Calculated properties

Ca2Rh3IrAs4 in P-4m2, tetragonal, iridium-193 Mössbauer spectra by DFT (r2SCAN) → Ir isomer shift δ (vs. Ir metal) -0.95 mm/s
TaCoIrAl in F-43m, cubic, iridium-193 Mössbauer spectra by DFT (r2SCAN) → Ir isomer shift δ (vs. Ir metal) 1.25 mm/s, Ir Mössbauer ΔE_Q 0.00 mm/s
CaYIr in C2/m, monoclinic, iridium-193 Mössbauer spectra by DFT (r2SCAN) → Ir isomer shift δ (vs. Ir metal) 2.35 mm/s
IrSn3Ge in C2/m, monoclinic, iridium-193 Mössbauer spectra by DFT (r2SCAN) → Ir isomer shift δ (vs. Ir metal) -0.11 mm/s
La2IrPdAg in P4/nmm, 193Ir Mössbauer spectrum by DFT (r2SCAN) → Ir isomer shift δ (vs. Ir metal) 3.58 mm/s
BaIr2GeB in I4mm, tetragonal, iridium-193 Mössbauer spectra by DFT (r2SCAN) → Ir isomer shift δ (vs. Ir metal) 0.00 mm/s
ZrRuIrGa in F-43m, cubic, iridium-193 Mössbauer spectra by DFT (r2SCAN) → Ir isomer shift δ (vs. Ir metal) -0.16 mm/s, Ir Mössbauer ΔE_Q 0.00 mm/s
Ir2In3 in Immm, 193Ir Mössbauer spectrum by DFT (r2SCAN) → Ir isomer shift δ (vs. Ir metal) -0.28 mm/s
ScCoIrAl in F-43m, cubic, iridium-193 Mössbauer spectra by DFT (r2SCAN) → Ir isomer shift δ (vs. Ir metal) 0.83 mm/s
Sr3YIrO6 in R-3c, rhombohedral, iridium-193 Mössbauer spectra by DFT (r2SCAN) → Ir isomer shift δ (vs. Ir metal) -1.72 mm/s
Y3Ir2PdAl3 in P-62m, hexagonal, iridium-193 Mössbauer spectra by DFT (r2SCAN) → Ir isomer shift δ (vs. Ir metal) 1.90 mm/s
Nb7Ir6 in R-3m, 193Ir Mössbauer spectrum by DFT (r2SCAN) → Ir isomer shift δ (vs. Ir metal) 1.39 mm/s
V2IrB2 in Pnnm, orthorhombic, iridium-193 Mössbauer spectra by DFT (r2SCAN) → Ir isomer shift δ (vs. Ir metal) 0.90 mm/s
WNiRhIr in I-4m2, 193Ir Mössbauer spectrum by DFT (r2SCAN) → Ir isomer shift δ (vs. Ir metal) 1.03 mm/s
Sr4IrGa in C2/c, monoclinic, iridium-193 Mössbauer spectra by DFT (r2SCAN) → Ir isomer shift δ (vs. Ir metal) 1.81 mm/s
Mn2IrGe in P4/mmm, tetragonal, iridium-193 Mössbauer spectra by DFT (r2SCAN) → Ir isomer shift δ (vs. Ir metal) 0.30 mm/s
CaIr4P3 in P4/mmm, 193Ir Mössbauer spectrum by DFT (r2SCAN) → Ir isomer shift δ (vs. Ir metal) -0.85 mm/s
Sr2LaIr in P3m1, trigonal, iridium-193 Mössbauer spectra by DFT (r2SCAN) → Ir isomer shift δ (vs. Ir metal) 3.31 mm/s
RuIr2Zn in P4/mmm, tetragonal, iridium-193 Mössbauer spectra by DFT (r2SCAN) → Ir isomer shift δ (vs. Ir metal) 0.23 mm/s
Y4IrTe2S in P2/m, monoclinic, iridium-193 Mössbauer spectra by r2SCAN+rVV10 → Ir isomer shift δ (vs. Ir metal) 3.28 mm/s
MgNi2Ir in Cmmm, orthorhombic, iridium-193 Mössbauer spectra by DFT (r2SCAN) → Ir isomer shift δ (vs. Ir metal) 0.75 mm/s
LaIr2Si2N in I4/mmm, tetragonal, iridium-193 Mössbauer spectra by DFT (r2SCAN) → Ir isomer shift δ (vs. Ir metal) 0.02 mm/s
RbAg2IrCl6 in R-3, 193Ir Mössbauer spectrum by r2SCAN+rVV10 → Ir isomer shift δ (vs. Ir metal) -1.94 mm/s
La4RhIrAu2 in P2/m, monoclinic, iridium-193 Mössbauer spectra by DFT (r2SCAN) → Ir isomer shift δ (vs. Ir metal) 3.67 mm/s